monoclinic aluminium tribromide (P2_1/c, no. 14) / GGA-PBE (remark: it relaxed far from the starting structure) / lattice parameter a 7.775 Å / unit-cell parameter b 10.193 Å / c 9.636 Å / ∠(a, c) 96.54 degrees
CeMoO4Cl (Pc) / revPBE / lattice parameter a 9.840 Å / unit-cell parameter b 6.020 Å / c 7.931 Å / ∠(a, c) 90.06 degrees